{"compound": "trigonal LiTl₂RuCl₆", "space_group": "P3̄m1, trigonal", "method": "r2SCAN+rVV10", "field gradient Vzz (Li) [×10²¹ V/m²]": 0.033, "field gradient's asymmetry (Li)": 0.02, "quadrupole coupling size (Li) [MHz]": 0.032, "highest NQR line (Li) [MHz]": 0.016, "field gradient Vzz (Tl) [×10²¹ V/m²]": 2.29, "field gradient's asymmetry (Tl)": 0.89}
{"compound": "monoclinic Cu₂ZnSiSe₂S₂", "space_group": "C2, monoclinic", "method": "r2SCAN", "field gradient Vzz (Cu) [×10²¹ V/m²]": -2.16, "field gradient's asymmetry (Cu)": 0.23, "quadrupole coupling size (Cu) [MHz]": 11.5, "highest NQR line (Cu) [MHz]": 5.79, "field gradient Vzz (Zn) [×10²¹ V/m²]": 2.92, "field gradient's asymmetry (Zn)": 0.03}
{"compound": "orthorhombic Ac(SeO₃)Cl", "space_group": "Pnma, orthorhombic", "method": "r2SCAN", "field gradient Vzz (Ac) [×10²¹ V/m²]": 16.5, "field gradient's asymmetry (Ac)": 0.88, "field gradient Vzz (Se) [×10²¹ V/m²]": -35.9, "field gradient's asymmetry (Se)": 0.15, "field gradient Vzz (Cl) [×10²¹ V/m²]": 3.04, "field gradient's asymmetry (Cl)": 0.38}
{"compound": "trigonal InRhSbO₆", "space_group": "P3̄1c, trigonal", "method": "r2SCAN", "field gradient Vzz (Sb) [×10²¹ V/m²]": 5.80, "field gradient's asymmetry (Sb)": 0.00, "quadrupole coupling size (Sb) [MHz]": 76.2, "highest NQR line (Sb) [MHz]": 22.9, "field gradient Vzz (O) [×10²¹ V/m²]": -10.6, "field gradient's asymmetry (O)": 0.07}
{"compound": "hexagonal Ti₄AlCN₂", "space_group": "P6₃/mmc, hexagonal", "method": "r2SCAN", "field gradient Vzz (Al) [×10²¹ V/m²]": -4.05, "field gradient's asymmetry (Al)": 0.00, "quadrupole coupling size (Al) [MHz]": 14.4, "highest NQR line (Al) [MHz]": 4.31, "field gradient Vzz (C) [×10²¹ V/m²]": -0.11, "field gradient's asymmetry (C)": 0.00}
{"compound": "BaZnMo2O8", "space_group": "P-3m1", "method": "r2SCAN", "field gradient Vzz (Ba) [×10²¹ V/m²]": -20.1, "field gradient's asymmetry (Ba)": 0.00, "quadrupole coupling size (Ba) [MHz]": 115, "highest NQR line (Ba) [MHz]": 57.4, "field gradient Vzz (Zn) [×10²¹ V/m²]": -1.06, "field gradient's asymmetry (Zn)": 0.00}
{"compound": "monoclinic Na₃CaMgCr₃Si₈O₂₄", "space_group": "P2, monoclinic", "method": "r2SCAN+U", "field gradient Vzz (Ca) [×10²¹ V/m²]": 4.78, "field gradient's asymmetry (Ca)": 0.44, "quadrupole coupling size (Ca) [MHz]": 4.72, "highest NQR line (Ca) [MHz]": 0.991, "field gradient Vzz (Mg) [×10²¹ V/m²]": 0.41, "field gradient's asymmetry (Mg)": 0.38}
{"compound": "orthorhombic Ag₆Zn₅Al", "space_group": "Cmmm, orthorhombic", "method": "r2SCAN", "field gradient Vzz (Al) [×10²¹ V/m²]": -0.17, "field gradient's asymmetry (Al)": 0.67, "quadrupole coupling size (Al) [MHz]": 0.605, "highest NQR line (Al) [MHz]": 0.169}
{"compound": "monoclinic Tl₃AgU₂Te₆", "space_group": "C2/m, monoclinic", "method": "r2SCAN+rVV10", "field gradient Vzz (Ag) [×10²¹ V/m²]": -1.17, "field gradient's asymmetry (Ag)": 0.85}
{"compound": "monoclinic Sr₆CaMg₂", "space_group": "C2/m, monoclinic", "method": "r2SCAN", "field gradient Vzz (Ca) [×10²¹ V/m²]": 1.18, "field gradient's asymmetry (Ca)": 0.19, "quadrupole coupling size (Ca) [MHz]": 1.17, "highest NQR line (Ca) [MHz]": 0.249, "field gradient Vzz (Mg) [×10²¹ V/m²]": 0.33, "field gradient's asymmetry (Mg)": 0.29}
{"compound": "KCuUS3", "space_group": "Cmcm", "method": "r2SCAN", "field gradient Vzz (K) [×10²¹ V/m²]": -0.56, "field gradient's asymmetry (K)": 0.12, "quadrupole coupling size (K) [MHz]": 0.822, "highest NQR line (K) [MHz]": 0.412, "field gradient Vzz (Cu) [×10²¹ V/m²]": 0.72, "field gradient's asymmetry (Cu)": 0.31}
{"compound": "SeOF2", "space_group": "Pca21", "method": "r2SCAN+rVV10", "field gradient Vzz (Se) [×10²¹ V/m²]": -45.3, "field gradient's asymmetry (Se)": 0.26, "field gradient Vzz (O) [×10²¹ V/m²]": 12.6, "field gradient's asymmetry (O)": 0.11, "quadrupole coupling size (O) [MHz]": 7.82, "highest NQR line (O) [MHz]": 2.34}